Within r²SCAN-D4/SMD//B3LYP-D4, water attack on cluster-modeled SiGe (GeH₂(SiH₃)-SiH₃) with Ge-Si bond rupture in aqueous solution (model with 6 extra explicit waters, reacting directly in pure water without forming an adduct) (remark: this method missed its lab check; in ωB97M-V/SMD it lies below a neighboring minimum, so is no barrier from that side) is found to have a relative Gibbs energy of TS2 (2 H transfers, 25 °C, separated reactants = 0) of 163.7 kJ/mol.